According to DFT-HSE06, a Rh_{Hf} center in baddeleyite-type hafnium oxide (charge -2, spin 1/2, about C1 symmetry, nucleus: Rh with 5 O at 2.02 to 2.20 Å, part of the defect and with the most spin) (remark: transition-metal guests' couplings missed their lab check; the orbital term is left out, and may be large) has a principal component of the ¹⁰³Rh A tensor smallest in absolute value of -9.04 MHz, a principal component of the ¹⁰³Rh A tensor intermediate in absolute value of 48.2 MHz, a largest-magnitude principal value of the ¹⁰³Rh hyperfine tensor of 81.7 MHz and a core-polarization contribution to the ¹⁰³Rh Fermi-contact hyperfine term of 15.8 MHz.